Calculated properties

When As1 Br5 Ca4 (C2/m) is calculated with r2SCAN+rVV10, the average QTAIM charge of Ca is 1.51 e, the average QTAIM charge of As is -1.99 e and the average QTAIM charge of Br is -0.81 e.
We ran r2SCAN+rVV10 on CuC<sub>3</sub>N<sub>2</sub>H<sub>4</sub>Cl<sub>3</sub> (P-1) and found that its average QTAIM charge of Cu is 1.01 e, its average QTAIM charge of C is 0.34 e, its average QTAIM charge of N is -0.84 e, its average QTAIM charge of H is 0.37 e and its average QTAIM charge of Cl is -0.60 e.
When AlRh<sub>5</sub>Mg<sub>2</sub>Si<sub>2</sub> (P4/mbm) is calculated with r2SCAN, the average QTAIM charge of Mg is 1.64 e, the average QTAIM charge of Rh is -1.40 e, the average QTAIM charge of Al is 1.79 e and the average QTAIM charge of Si is 0.96 e.
We ran r2SCAN+rVV10 on C2H4AgN5O5 (Cc) and found that its average QTAIM charge of Ag is 0.71 e, its average QTAIM charge of C is 1.98 e, its average QTAIM charge of O is -0.84 e, its average QTAIM charge of N is -0.49 e and its average QTAIM charge of H is 0.49 e.
When MoCrFe (R-3m) is calculated with r2SCAN, the average QTAIM charge of Mo is 0.21 e, the average QTAIM charge of Cr is 0.08 e and the average QTAIM charge of Fe is -0.29 e.
When TiMg<sub>14</sub>Y (Pm) is calculated with r2SCAN, the average QTAIM charge of Y is 0.95 e, the average QTAIM charge of Mg is 0.12 e and the average QTAIM charge of Ti is -2.61 e.
When La2GeNbN5 (Cmc21) is calculated with r2SCAN, the average QTAIM charge of La is 1.94 e, the average QTAIM charge of Ge is 1.92 e, the average QTAIM charge of Nb is 2.34 e and the average QTAIM charge of N is -1.63 e.
We ran r2SCAN on V<sub>2</sub>AlLaO<sub>8</sub> (P-3m1) and found that its average QTAIM charge of La is 2.26 e, its average QTAIM charge of Al is 2.61 e, its average QTAIM charge of V is 2.28 e and its average QTAIM charge of O is -1.18 e.
When Zn<sub>6</sub>MgCa<sub>5</sub> (Immm) is calculated with r2SCAN, the average QTAIM charge of Ca is 1.28 e, the average QTAIM charge of Mg is 1.43 e and the average QTAIM charge of Zn is -1.31 e.
We ran r2SCAN on Ra<sub>2</sub>PtCmO<sub>6</sub> (Fm-3m) and found that its average QTAIM charge of Ra is 1.62 e, its average QTAIM charge of Pt is 1.72 e, its average Bader charge of Cm is 2.13 e and its average QTAIM charge of O is -1.18 e.
When Pt<sub>3</sub>NiSr<sub>2</sub>Si<sub>4</sub> (P-4m2) is calculated with r2SCAN, the average QTAIM charge of Sr is 1.39 e, the average QTAIM charge of Ni is -0.26 e, the average QTAIM charge of Pt is -1.72 e and the average QTAIM charge of Si is 0.66 e.
We ran r2SCAN on ZnRh<sub>2</sub>Cr (Fm-3m) and found that its average QTAIM charge of Cr is 1.01 e, its average QTAIM charge of Rh is -0.69 e and its average QTAIM charge of Zn is 0.38 e.
When Al<sub>2</sub>Ba<sub>3</sub>Si<sub>2</sub> (Immm) is calculated with r2SCAN, the average QTAIM charge of Ba is 1.16 e, the average QTAIM charge of Al is 0.44 e and the average QTAIM charge of Si is -2.18 e.
When RbNaHg2Br6 (R-3) is calculated with r2SCAN+rVV10, the average QTAIM charge of Rb is 0.87 e, the average QTAIM charge of Na is 0.87 e, the average QTAIM charge of Hg is 0.78 e and the average QTAIM charge of Br is -0.55 e.
When Al<sub>8</sub>Fe<sub>4</sub>Yb (I4/mmm) is calculated with r2SCAN, the average QTAIM charge of Yb is 1.31 e, the average QTAIM charge of Fe is -1.92 e and the average QTAIM charge of Al is 0.79 e.
When CaRaAs<sub>2</sub> (P-6m2) is calculated with r2SCAN+rVV10, the average QTAIM charge of Ra is 1.34 e, the average QTAIM charge of Ca is 1.42 e and the average QTAIM charge of As is -1.38 e.
We ran r2SCAN+rVV10 on K2PrBr5 (Pnma) and found that its average QTAIM charge of K is 0.85 e, its average QTAIM charge of Pr is 2.06 e and its average QTAIM charge of Br is -0.75 e.
We ran r2SCAN on W<sub>2</sub>Nb<sub>2</sub>Ta (Cmcm) and found that its average QTAIM charge of Ta is 0.49 e, its average QTAIM charge of Nb is 0.51 e and its average QTAIM charge of W is -0.75 e.
We ran r2SCAN+rVV10 on ThTl<sub>2</sub>Br<sub>6</sub> (P2<sub>1</sub>/c) and found that its average QTAIM charge of Tl is 0.71 e, its average QTAIM charge of Th is 2.44 e and its average QTAIM charge of Br is -0.64 e.
When CrPO<sub>5</sub>H (P-1) is calculated with r2SCAN+U, the average QTAIM charge of Cr is 2.18 e, the average QTAIM charge of H is 0.64 e, the average QTAIM charge of P is 3.89 e and the average QTAIM charge of O is -1.34 e.
We ran r2SCAN on Ti<sub>2</sub>SrBa<sub>2</sub>O<sub>7</sub> (I4/mmm) and found that its average QTAIM charge of Ba is 1.54 e, its average QTAIM charge of Sr is 1.64 e, its average QTAIM charge of Ti is 2.32 e and its average QTAIM charge of O is -1.34 e.
We ran r2SCAN on CuY<sub>2</sub>La (P4mm) and found that its average QTAIM charge of La is 0.62 e, its average QTAIM charge of Y is 0.49 e and its average QTAIM charge of Cu is -1.60 e.
When NpBr<sub>2</sub>Cl<sub>3</sub> (Imm2) is calculated with r2SCAN+rVV10, the average QTAIM charge of Np is 2.27 e, the average QTAIM charge of Br is -0.36 e and the average QTAIM charge of Cl is -0.51 e.
When BiRhO3 (Pnma) is calculated with r2SCAN, the average QTAIM charge of Bi is 2.00 e, the average QTAIM charge of Rh is 1.31 e and the average QTAIM charge of O is -1.10 e.
When BaTl3 (Cmcm) is calculated with r2SCAN, the average QTAIM charge of Ba is 1.21 e and the average QTAIM charge of Tl is -0.40 e.
When Cl6 Rb1 Sr1 Tl1 (P-31c) is calculated with r2SCAN+rVV10, the average QTAIM charge of Rb is 0.88 e, the average QTAIM charge of Tl is 1.41 e, the average QTAIM charge of Sr is 1.64 e and the average QTAIM charge of Cl is -0.66 e.
We ran r2SCAN on GaY<sub>4</sub>SeS<sub>2</sub> (P2/m) and found that its average QTAIM charge of Y is 1.72 e, its average QTAIM charge of Ga is -2.05 e, its average QTAIM charge of Se is -1.56 e and its average QTAIM charge of S is -1.63 e.
We ran r2SCAN on Ti<sub>3</sub>MnMg<sub>2</sub>S<sub>8</sub> (R-3m) and found that its average QTAIM charge of Mg is 1.68 e, its average QTAIM charge of Mn is 1.32 e, its average QTAIM charge of Ti is 1.81 e and its average QTAIM charge of S is -1.26 e.
When ZnPdNi<sub>2</sub>Sc<sub>4</sub> (R-3m) is calculated with r2SCAN, the average QTAIM charge of Sc is 1.51 e, the average QTAIM charge of Ni is -1.51 e, the average QTAIM charge of Pd is -1.80 e and the average QTAIM charge of Zn is -1.22 e.
When FeRb<sub>3</sub>Cl<sub>5</sub> (I422) is calculated with r2SCAN+U+rVV10, the average QTAIM charge of Rb is 0.87 e, the average QTAIM charge of Fe is 1.30 e and the average QTAIM charge of Cl is -0.78 e.
When Sn<sub>2</sub>ZnNiLa (P4/nmm) is calculated with r2SCAN, the average QTAIM charge of La is 1.49 e, the average QTAIM charge of Ni is -0.66 e, the average QTAIM charge of Zn is -0.12 e and the average QTAIM charge of Sn is -0.35 e.
When VMnCuS<sub>4</sub> (Imma) is calculated with r2SCAN, the average QTAIM charge of Cu is 0.63 e, the average QTAIM charge of Mn is 1.34 e, the average QTAIM charge of V is 1.55 e and the average QTAIM charge of S is -0.88 e.